Relaxed structures from a DFT study of the etch step (*C)SiF3 + HF(g) → *CH + SiF4(g) (HF breaking the last Si-C back bond; once the site has reacted with 2 HF) on 4H-SiC(0001), with one H on each top Si atom

They can include metastable forms, forms that only their symmetry keeps from distorting, and reference structures, such as a clean host or a free molecule. Many lattices were held, and may come from another functional. Learned potentials proposed many of the starting structures, and made any amorphous part.

A slab (48 C, 3 F, 25 H and 48 Si atoms), relaxed in r2SCAN+rVV10 with the first 36 atoms held:
124
Lattice="10.6518 0 0 -5.3259 9.2248 0 0 0 25" pbc="T T F"
H 0 0 6
H 5.326 0 6
H 2.663 1.537 6
H 7.989 1.537 6
H 0 3.075 6
H 5.326 3.075 6
H -2.663 4.612 6
H 2.663 4.612 6
H 0 6.15 6
H 5.326 6.15 6
H -2.663 7.687 6
H 2.663 7.687 6
C 0 0 7.098
C 5.326 0 7.098
C 2.663 1.537 7.098
C 7.989 1.537 7.098
C 0 3.075 7.098
C 5.326 3.075 7.098
C -2.663 4.612 7.098
C 2.663 4.612 7.098
C 0 6.15 7.098
C 5.326 6.15 7.098
C -2.663 7.687 7.098
C 2.663 7.687 7.098
Si 3.551 0 7.729
Si 8.877 0 7.729
Si 0.888 1.537 7.729
Si 6.214 1.537 7.729
Si -1.775 3.075 7.729
Si 3.551 3.075 7.729
Si 0.888 4.612 7.729
Si 6.213 4.612 7.729
Si -1.775 6.15 7.729
Si 3.551 6.15 7.729
Si -4.438 7.687 7.729
Si 0.888 7.687 7.729
C 8.876 0.005 9.607
C 0.884 1.54 9.607
C 6.211 1.537 9.61
C -1.78 3.083 9.627
C 3.55 3.073 9.606
C 0.889 4.614 9.61
C 6.218 4.614 9.629
C -1.779 6.147 9.629
C 3.564 6.151 9.624
C -4.438 7.688 9.625
C 0.889 7.687 9.606
C -1.783 9.214 9.624
Si -0.004 0.006 10.238
Si 2.658 1.537 10.231
Si 7.986 1.539 10.241
Si 0 3.078 10.241
Si 5.323 3.074 10.239
Si 2.667 4.611 10.235
Si 0.003 6.152 10.239
Si 2.666 7.691 10.231
Si -0.001 9.221 10.235
Si -2.666 4.619 10.284
Si 5.343 6.151 10.273
Si -2.672 7.673 10.273
C -0.007 0.012 12.115
C 2.654 1.539 12.101
C 7.984 1.537 12.117
C 0.003 3.079 12.117
C 5.317 3.071 12.111
C 2.667 4.613 12.108
C 0.007 6.156 12.111
C 2.667 7.696 12.101
C -0.003 9.221 12.108
C -2.661 4.608 12.215
C 5.351 6.152 12.189
C -2.677 7.667 12.189
Si 1.762 0.016 12.749
Si 7.096 0.002 12.745
Si 4.424 1.53 12.73
Si 1.776 3.08 12.745
Si 1.789 6.158 12.73
Si 4.431 7.707 12.75
Si -0.895 1.551 12.758
Si 7.079 3.049 12.775
Si -0.855 4.619 12.775
Si 4.433 4.605 12.759
Si -0.879 7.688 12.759
Si -3.536 6.124 12.911
C 7.081 0.009 14.631
C 1.742 0.067 14.621
C 4.393 1.519 14.597
C 6.997 2.965 14.648
C 1.778 3.097 14.63
C -0.74 4.648 14.648
C 4.425 4.614 14.638
C 1.814 6.179 14.597
C -0.882 7.7 14.638
C 4.397 7.749 14.621
C -0.905 1.567 14.651
H 7.462 3.878 15.001
H -1.763 4.7 15.001
C -3.616 6.263 15.031
Si 5.315 0.025 15.246
Si 2.648 1.572 15.243
Si 2.647 4.634 15.245
Si 2.64 7.718 15.243
Si -0.019 0.032 15.26
Si 7.975 1.521 15.282
Si 5.24 3.034 15.27
Si 0.021 3.079 15.282
Si 0.078 6.204 15.27
Si 5.162 6.207 15.286
Si -2.631 7.858 15.286
H -0.002 0.003 16.748
H 5.314 0.048 16.733
H 2.657 1.564 16.731
H 5.055 2.914 16.731
H 2.627 4.645 16.733
H 4.88 6.167 16.744
H 0.274 6.305 16.731
H 2.643 7.705 16.731
H -2.455 8.083 16.744
H 7.994 1.492 16.769
H 0.037 3.047 16.769
Si -3.283 5.687 16.792
F 6.765 4.287 17.206
F -1.768 5.509 17.206
F -3.854 6.674 17.889

A slab (48 C, 3 F, 25 H and 48 Si atoms), relaxed in r2SCAN+rVV10 with the first 36 atoms held:
124
Lattice="10.6518 0 0 -5.3259 9.2248 0 0 0 27.5" pbc="T T F"
H 0 0 6
H 5.326 0 6
H 2.663 1.537 6
H 7.989 1.537 6
H 0 3.075 6
H 5.326 3.075 6
H -2.663 4.612 6
H 2.663 4.612 6
H 0 6.15 6
H 5.326 6.15 6
H -2.663 7.687 6
H 2.663 7.687 6
C 0 0 7.098
C 5.326 0 7.098
C 2.663 1.537 7.098
C 7.989 1.537 7.098
C 0 3.075 7.098
C 5.326 3.075 7.098
C -2.663 4.612 7.098
C 2.663 4.612 7.098
C 0 6.15 7.098
C 5.326 6.15 7.098
C -2.663 7.687 7.098
C 2.663 7.687 7.098
Si 3.551 0 7.729
Si 8.877 0 7.729
Si 0.888 1.537 7.729
Si 6.214 1.537 7.729
Si -1.775 3.075 7.729
Si 3.551 3.075 7.729
Si 0.888 4.612 7.729
Si 6.213 4.612 7.729
Si -1.775 6.15 7.729
Si 3.551 6.15 7.729
Si -4.438 7.687 7.729
Si 0.888 7.687 7.729
C 8.877 0.004 9.605
C 0.884 1.54 9.605
C 6.211 1.537 9.608
C -1.78 3.083 9.624
C 3.55 3.073 9.604
C 0.89 4.614 9.608
C 6.218 4.615 9.627
C -1.779 6.147 9.627
C 3.564 6.15 9.623
C -4.438 7.688 9.624
C 0.89 7.687 9.604
C -1.782 9.214 9.623
Si -0.003 0.006 10.236
Si 2.659 1.537 10.229
Si 7.987 1.539 10.237
Si 0 3.078 10.237
Si 5.323 3.074 10.236
Si 2.667 4.611 10.233
Si 0.003 6.152 10.236
Si 2.666 7.691 10.23
Si -0.001 9.221 10.232
Si -2.666 4.619 10.28
Si 5.343 6.151 10.27
Si -2.672 7.673 10.27
C -0.006 0.012 12.111
C 2.654 1.538 12.098
C 7.985 1.536 12.111
C 0.004 3.079 12.111
C 5.317 3.071 12.106
C 2.668 4.613 12.104
C 0.008 6.156 12.107
C 2.667 7.695 12.099
C -0.002 9.221 12.104
C -2.66 4.608 12.208
C 5.351 6.152 12.186
C -2.676 7.666 12.186
Si 1.763 0.016 12.746
Si 7.097 0.002 12.74
Si 4.424 1.529 12.727
Si 1.776 3.08 12.741
Si 1.79 6.158 12.727
Si 4.432 7.707 12.746
Si -0.895 1.551 12.752
Si 7.079 3.048 12.767
Si -0.854 4.618 12.767
Si 4.434 4.604 12.755
Si -0.878 7.687 12.755
Si -3.535 6.123 12.905
C 7.082 0.009 14.625
C 1.742 0.067 14.617
C 4.394 1.517 14.594
C -0.904 1.568 14.642
C 6.997 2.964 14.638
C 1.778 3.097 14.625
C -0.74 4.647 14.638
C 4.425 4.613 14.631
C 1.815 6.179 14.594
C -0.881 7.699 14.631
C 4.398 7.75 14.617
H 7.462 3.878 14.989
H -1.764 4.7 14.989
C -3.615 6.262 15.02
Si 5.316 0.023 15.241
Si 2.648 1.573 15.239
Si 2.649 4.634 15.241
Si 2.641 7.719 15.239
Si -0.018 0.033 15.254
Si 7.976 1.522 15.275
Si 5.241 3.033 15.263
Si 0.021 3.08 15.275
Si 0.078 6.203 15.262
Si 5.163 6.207 15.279
Si -2.631 7.858 15.279
H -0.003 0.006 16.743
H 5.317 0.044 16.729
H 2.657 1.565 16.727
H 5.055 2.915 16.723
H 2.63 4.643 16.728
H 4.882 6.167 16.737
H 0.273 6.303 16.723
H 2.644 7.707 16.726
H -2.455 8.081 16.736
H 7.997 1.495 16.762
H 0.034 3.049 16.762
Si -3.282 5.684 16.78
F 6.765 4.284 17.194
F -1.768 5.503 17.194
F -3.85 6.671 17.879

A slab (48 C, 4 F, 26 H and 48 Si atoms), relaxed in r2SCAN+rVV10 with the first 36 atoms held:
126
Lattice="10.6518 0 0 -5.3259 9.2248 0 0 0 27.5" pbc="T T F"
H 0 0 6
H 5.326 0 6
H 2.663 1.537 6
H 7.989 1.537 6
H 0 3.075 6
H 5.326 3.075 6
H -2.663 4.612 6
H 2.663 4.612 6
H 0 6.15 6
H 5.326 6.15 6
H -2.663 7.687 6
H 2.663 7.687 6
C 0 0 7.098
C 5.326 0 7.098
C 2.663 1.537 7.098
C 7.989 1.537 7.098
C 0 3.075 7.098
C 5.326 3.075 7.098
C -2.663 4.612 7.098
C 2.663 4.612 7.098
C 0 6.15 7.098
C 5.326 6.15 7.098
C -2.663 7.687 7.098
C 2.663 7.687 7.098
Si 3.551 0 7.729
Si 8.877 0 7.729
Si 0.888 1.537 7.729
Si 6.214 1.537 7.729
Si -1.775 3.075 7.729
Si 3.551 3.075 7.729
Si 0.888 4.612 7.729
Si 6.213 4.612 7.729
Si -1.775 6.15 7.729
Si 3.551 6.15 7.729
Si -4.438 7.687 7.729
Si 0.888 7.687 7.729
C 3.551 0.001 9.617
C 8.878 0.001 9.61
C 0.887 1.537 9.61
C 6.21 1.537 9.613
C -1.774 3.072 9.617
C 3.547 3.074 9.611
C 0.89 4.615 9.613
C 6.214 4.611 9.621
C -1.774 6.149 9.621
C 3.55 6.15 9.617
C -4.439 7.688 9.618
C 0.891 7.69 9.611
Si 7.985 1.532 10.246
Si 0.007 3.075 10.246
Si -2.658 4.603 10.229
Si 5.32 6.15 10.225
Si -2.66 7.693 10.225
Si -0.005 0.008 10.253
Si 2.658 1.539 10.251
Si 5.315 3.067 10.25
Si 2.664 4.61 10.254
Si 0.012 6.155 10.25
Si 2.664 7.692 10.251
Si 0.001 9.222 10.254
C -0.004 0.007 12.128
C 2.657 1.531 12.122
C 7.984 1.538 12.112
C 0.002 3.079 12.112
C 5.312 3.072 12.12
C 2.674 4.617 12.129
C 0.01 6.16 12.12
C 2.672 7.689 12.122
C -0.009 9.218 12.129
C -2.655 4.599 12.169
C 5.322 6.152 12.15
C -2.663 7.692 12.15
Si -3.548 6.145 12.482
Si 1.757 0.014 12.796
Si 7.099 0 12.764
Si 4.426 1.531 12.778
Si -0.896 1.551 12.774
Si 7.072 3.042 12.773
Si 1.776 3.077 12.764
Si -0.844 4.621 12.773
Si 4.44 4.6 12.804
Si 1.787 6.157 12.778
Si -0.878 7.68 12.804
Si 4.435 7.71 12.796
C 7.09 0.004 14.628
C 7.019 2.983 14.624
C 1.777 3.087 14.628
C -0.767 4.638 14.624
C 1.758 0.013 14.658
C 4.408 1.527 14.663
C -0.901 1.561 14.651
C 4.461 4.633 14.675
C 1.799 6.171 14.663
C -0.917 7.679 14.675
C 4.436 7.708 14.658
H 7.453 3.904 15.001
H -1.782 4.723 15
Si -0.013 0.022 15.281
Si 5.323 0.001 15.279
Si 7.979 1.531 15.292
Si 2.638 1.555 15.275
Si 0.011 3.081 15.291
Si 5.289 3.063 15.296
Si 2.664 4.616 15.279
Si 0.029 6.176 15.296
Si 2.66 7.717 15.275
Si 5.183 6.2 15.535
Si -2.635 7.836 15.535
C -3.683 6.379 15.985
H -2.797 4.847 16.599
H 5.39 0.009 16.761
H -0.033 0.057 16.76
H 7.972 1.465 16.771
H 2.609 1.61 16.757
H 0.072 3.054 16.77
H 5.302 3.065 16.781
H 2.624 4.561 16.761
H 0.02 6.166 16.78
H 4.427 6.158 16.819
H 2.627 7.77 16.757
H -2.221 8.471 16.819
F -2.361 4.093 17.036
Si -3.728 6.458 17.821
F -4.467 7.735 18.402
F 6.164 5.229 18.463
F -2.284 6.503 18.462

A slab (48 C, 4 F, 26 H and 48 Si atoms), relaxed in r2SCAN+rVV10 with the first 36 atoms held:
126
Lattice="10.6518 0 0 -5.3259 9.2248 0 0 0 27.5" pbc="T T F"
H 0 0 6
H 5.326 0 6
H 2.663 1.537 6
H 7.989 1.537 6
H 0 3.075 6
H 5.326 3.075 6
H -2.663 4.612 6
H 2.663 4.612 6
H 0 6.15 6
H 5.326 6.15 6
H -2.663 7.687 6
H 2.663 7.687 6
C 0 0 7.098
C 5.326 0 7.098
C 2.663 1.537 7.098
C 7.989 1.537 7.098
C 0 3.075 7.098
C 5.326 3.075 7.098
C -2.663 4.612 7.098
C 2.663 4.612 7.098
C 0 6.15 7.098
C 5.326 6.15 7.098
C -2.663 7.687 7.098
C 2.663 7.687 7.098
Si 3.551 0 7.729
Si 8.877 0 7.729
Si 0.888 1.537 7.729
Si 6.214 1.537 7.729
Si -1.775 3.075 7.729
Si 3.551 3.075 7.729
Si 0.888 4.612 7.729
Si 6.213 4.612 7.729
Si -1.775 6.15 7.729
Si 3.551 6.15 7.729
Si -4.438 7.687 7.729
Si 0.888 7.687 7.729
C 3.551 0 9.613
C 8.877 0 9.612
C 0.888 1.537 9.612
C 6.214 1.537 9.614
C -1.776 3.076 9.62
C 3.551 3.075 9.612
C 0.888 4.612 9.614
C 6.215 4.612 9.62
C -1.776 6.148 9.62
C 3.551 6.149 9.613
C -4.438 7.687 9.614
C 0.887 7.687 9.612
Si 0 0 10.241
Si 5.326 0 10.242
Si 2.663 1.538 10.239
Si 7.989 1.536 10.243
Si 0.002 3.074 10.243
Si 5.325 3.074 10.243
Si 2.663 4.612 10.242
Si 0.002 6.15 10.242
Si 5.325 6.151 10.243
Si -2.663 7.689 10.243
Si 2.663 7.687 10.239
Si -2.663 4.612 10.259
C -0.001 0.002 12.124
C 2.663 1.537 12.119
C 7.988 1.534 12.123
C 0.004 3.074 12.123
C 5.324 3.072 12.122
C 2.666 4.612 12.124
C 0.004 6.15 12.122
C 5.324 6.152 12.123
C -2.664 7.69 12.122
C 2.663 7.688 12.119
C -0.001 9.222 12.123
C -2.663 4.612 12.165
Si 1.775 0.004 12.755
Si -0.889 1.54 12.759
Si 4.435 1.534 12.755
Si 1.78 3.074 12.755
Si 7.096 3.064 12.766
Si -0.875 4.612 12.766
Si 4.441 4.612 12.759
Si -3.556 6.16 12.767
Si 1.78 6.151 12.755
Si -0.888 7.685 12.757
Si 4.435 7.69 12.755
Si 1.775 9.22 12.755
C 1.769 0.022 14.646
C 4.423 1.521 14.646
C 7.032 2.953 14.643
C 1.797 3.07 14.647
C -0.747 4.613 14.643
C 1.798 6.155 14.646
C -3.62 6.271 14.645
C 4.423 7.704 14.647
C 1.77 9.203 14.647
C -0.889 1.541 14.653
C 4.443 4.612 14.652
C -0.889 7.684 14.65
H 7.522 3.807 15.09
H -1.731 4.615 15.09
H -3.128 5.419 15.093
Si -0.001 0.003 15.264
Si 2.664 1.537 15.265
Si 7.988 1.494 15.276
Si 0.038 3.054 15.274
Si 5.289 3.052 15.275
Si 2.667 4.613 15.263
Si 0.039 6.171 15.273
Si 5.288 6.172 15.275
Si -2.662 7.732 15.273
Si 2.663 7.687 15.265
Si -0.001 9.221 15.262
H 5.326 0.001 16.753
H 2.665 1.537 16.756
H 8.001 1.497 16.767
H 0.029 3.046 16.767
H 5.286 3.064 16.766
H 2.658 4.614 16.755
H 0.029 6.183 16.765
H 5.282 6.158 16.767
H -2.645 7.73 16.765
H 2.663 7.686 16.756
H -5.323 9.221 16.755
F -2.659 4.61 17.295
Si -2.595 4.813 18.851
F -3.383 6.104 19.223
F -1.104 4.952 19.283
F 7.412 3.575 19.544

A slab (48 C, 4 F, 26 H and 48 Si atoms), relaxed in r2SCAN+rVV10 with the first 36 atoms held:
126
Lattice="10.6518 0 0 -5.3259 9.2248 0 0 0 27.5" pbc="T T F"
H 0 0 6
H 5.326 0 6
H 2.663 1.537 6
H 7.989 1.537 6
H 0 3.075 6
H 5.326 3.075 6
H -2.663 4.612 6
H 2.663 4.612 6
H 0 6.15 6
H 5.326 6.15 6
H -2.663 7.687 6
H 2.663 7.687 6
C 0 0 7.098
C 5.326 0 7.098
C 2.663 1.537 7.098
C 7.989 1.537 7.098
C 0 3.075 7.098
C 5.326 3.075 7.098
C -2.663 4.612 7.098
C 2.663 4.612 7.098
C 0 6.15 7.098
C 5.326 6.15 7.098
C -2.663 7.687 7.098
C 2.663 7.687 7.098
Si 3.551 0 7.729
Si 8.877 0 7.729
Si 0.888 1.537 7.729
Si 6.214 1.537 7.729
Si -1.775 3.075 7.729
Si 3.551 3.075 7.729
Si 0.888 4.612 7.729
Si 6.213 4.612 7.729
Si -1.775 6.15 7.729
Si 3.551 6.15 7.729
Si -4.438 7.687 7.729
Si 0.888 7.687 7.729
C 8.877 0.004 9.606
C 0.884 1.54 9.606
C 6.211 1.537 9.609
C -1.78 3.083 9.625
C 3.55 3.073 9.605
C 0.89 4.614 9.609
C 6.218 4.614 9.628
C -1.779 6.147 9.628
C 3.563 6.15 9.623
C -4.438 7.688 9.624
C 0.89 7.687 9.605
C -1.782 9.214 9.623
Si -0.003 0.006 10.236
Si 2.658 1.537 10.23
Si 7.987 1.538 10.238
Si 0 3.078 10.238
Si 5.323 3.073 10.237
Si 2.667 4.611 10.233
Si 0.003 6.152 10.237
Si 2.666 7.691 10.23
Si -0.001 9.221 10.233
Si -2.666 4.618 10.28
Si 5.343 6.151 10.27
Si -2.672 7.674 10.27
C -0.006 0.012 12.112
C 2.654 1.538 12.099
C 7.984 1.536 12.112
C 0.004 3.078 12.112
C 5.317 3.071 12.107
C 2.668 4.612 12.105
C 0.008 6.156 12.107
C 2.667 7.695 12.099
C -0.002 9.221 12.105
C -2.66 4.608 12.209
C 5.351 6.151 12.186
C -2.677 7.667 12.186
Si 1.762 0.017 12.748
Si 7.097 0.002 12.742
Si 4.424 1.529 12.729
Si 1.776 3.079 12.743
Si 1.79 6.158 12.727
Si 4.431 7.707 12.746
Si -0.895 1.551 12.755
Si 7.079 3.048 12.769
Si -0.853 4.618 12.769
Si 4.434 4.604 12.755
Si -0.878 7.688 12.755
Si -3.535 6.123 12.9
C 7.082 0.009 14.627
C 1.741 0.067 14.62
C 4.393 1.517 14.596
C -0.905 1.567 14.644
C 6.997 2.964 14.64
C 1.779 3.096 14.627
C -0.74 4.646 14.641
C 4.425 4.613 14.633
C 1.815 6.179 14.595
C -0.881 7.699 14.631
C 4.397 7.75 14.616
H 7.463 3.877 14.992
H -1.763 4.698 14.992
C -3.616 6.263 15.02
Si 5.316 0.024 15.244
Si 2.648 1.573 15.249
Si 2.647 4.632 15.243
Si 2.641 7.718 15.24
Si 10.632 0.032 15.258
Si 7.976 1.522 15.278
Si 5.24 3.032 15.265
Si 0.022 3.078 15.28
Si 0.079 6.203 15.263
Si 5.161 6.207 15.276
Si -2.629 7.859 15.274
H 5.315 0.041 16.731
H 10.64 0.001 16.745
H 2.66 1.564 16.734
H 5.059 2.916 16.726
H 2.631 4.645 16.73
H 4.887 6.169 16.737
H 0.27 6.302 16.724
H 2.646 7.704 16.727
H -2.447 8.071 16.733
H 7.995 1.496 16.764
H 0.035 3.047 16.767
Si -3.282 5.687 16.77
F 6.757 4.299 17.202
F -1.775 5.519 17.206
F 6.798 6.67 17.896
H -3.724 8.332 18.641
F 1.689 0.005 18.859
